First-principles data

formula & case & method & remark & result \\
\hline
β-Si$_{3}$N$_{4}$(0001) functionalized with NH$_{2}$ at 6.0/nm² and NH at 6.0/nm² & band of the Si-N stretch of NH2 bonded to Si (mixed with the motion of the slab's own bonds; 3 modes per cell) at the reacting site before the step N-H* + Hf(OMe)4 → N-Hf(OMe)3* + MeOH, simulation cell of 1.5 nm² & DFT-PBEsol & - & mean length of the stretching bonds 1.732 Å \\
hydroxylated α-cristobalite SiO$_{2}$(101) (single silanols, 4.9 OH/nm²) & band of the symmetric C-H stretch of CH3 bonded to O (2 modes per cell) at the reacting site after the step O-H* + Si(nPr)(OMe)3 → O-Si(nPr)(OMe)2* + MeOH, simulation cell of 1.6 nm² & rev-vdW-DF2 & the product may have lower forms & mean length of the stretching bonds 1.102 Å \\
otherwise H-covered Si(110) & band of the symmetric Ge-H stretch of GeH3 bonded to Ge (one mode per cell) at the reacting site before the step GeH3* → GeH* + H2(g) (at two bonded surface atoms (Ge-GeH3 and Ge-H)), 1.3 nm² cell & r2SCAN+rVV10 & - & mean length of the stretching bonds 1.532 Å; Cartesian force constant between the bond's two atoms (along the bond) 15.6 eV/Å² \\
otherwise H-terminated Ge(110) & band of the Ge-S stretch of SH bonded to Ge (one mode per cell) at the reacting site after the step H2S(g) → SH* + H* (at two bonded surface atoms (bare Ge and bare Ge)), simulation cell of 1.4 nm² & r2SCAN+rVV10 & the product may have lower forms & mean length of the stretching bonds 2.256 Å; Cartesian force constant between the bond's two atoms (along the bond) 9.7 eV/Å² \\
hydroxylated m-HfO$_{2}$($\bar{1}$11) surface (OH coverage: 2.3 nm⁻² terminal, 2.3 nm⁻² bridging) & band of the O-H stretch of OH bonded to two Hf (one mode per cell) at the reacting site after the step OH* + EtSH → SEt* + H2O, simulation cell of 1.3 nm² & rev-vdW-DF2 & the product may have lower forms & mean length of the stretching bonds 0.973 Å \\
hydroxylated alpha-Al$_{2}$O$_{3}$ (0001) carrying 15.3 × 10¹⁴ bridging OH/cm² & band of the Si-O stretch of O bonded to two Al and Si (mixed with the skeletal bend at Si bonded to three C and O; one mode per cell) at the reacting site after the step O-H* + SiMe3(NMe2) → O-SiMe3* + HNMe2, simulation cell of 1.4 nm² & rev-vdW-DF2 & the product may have lower forms & mean length of the stretching bonds 1.675 Å \\
hydroxylated ($\bar{1}$11)-oriented monoclinic ZrO$_{2}$ surface with 4.5 × 10¹⁴ bridging OH/cm² & band of the O-H stretch of OH bonded to Hf and Zr (one mode per cell) at the reacting site after the step O-H* + HfCl4 → O-HfCl3* + HCl, simulation cell of 1.3 nm² & DFT-PBEsol & the product may have lower forms & mean length of the stretching bonds 0.973 Å \\
AlN(10-10), with one NH2 on each top Al and one H on each top N & band of the Al-N stretch of NH2 bonded to Al (mixed with the motion of the slab's own bonds; the lower in wavenumber of 2 such; 2 modes per cell) at the reacting site before the step N-H* + MoO2Cl2 → N-MoO2Cl* + HCl, 0.9 nm² cell & DFT-PBEsol & - & mean length of the stretching bonds 1.843 Å \\
hydroxylated MgO(111), with 13.1 bridging OH per nm² & band of the symmetric Hf-Cl stretch of Cl bonded to Hf (mixed with the motion of the slab's own bonds; one mode per cell) at the reacting site after the step O-H* + HfCl4 → O-HfCl3* + HCl, simulation cell of 0.9 nm² & DFT-PBEsol & the product may have lower forms & mean length of the stretching bonds 2.407 Å \\